the F-decorated V_S near the interface between amorphous SiO2 and monolayer MoS2 (within 1L MoS2, 1.5 Å away from interface no. 1) was studied in r²SCAN+rVV10 (remark: one site in one model; the same calculation in HSE06 missed its lab check), where its energy separation from the monolayer MoS2 VBM up to the (+1/0) transition level equals 0.95 eV and its energy separation from the monolayer MoS2 VBM up to the (0/-1) transition level equals 1.70 eV. Within r²SCAN+rVV10, interstitial oxygen close to the interface of a-Al2O3 on 1L MoS2 (0.2 Å into the monolayer MoS2 from interface 1, bonded to 1 S at charge 0, bonded to 1 Al + 1 S at charge -2) (remark: one site in one model; one charge is only metastable; includes a wider rearrangement of the stack; not converged with the cell's size; the same calculation in HSE06 missed its lab check) is found to have an energy separation from the monolayer MoS2 VBM up to the (-1/-2) transition level of 1.85 eV. a complex of one sulfur vacancy and 2 hydrogen atoms near the interface of amorphous HfO2 on single-layer MoS2 (within 1L MoS2, 1.5 Å away from interface no. 1) was studied in HISS (remark: one site in one model; the passivant doesn't stay bonded at the defect; its depth differs with its charge; a broken-symmetry spin state; the same calculation in HSE06 missed its lab check), where its energy separation from the monolayer MoS2 VBM up to the (+2/+1) transition level equals 1.00 eV.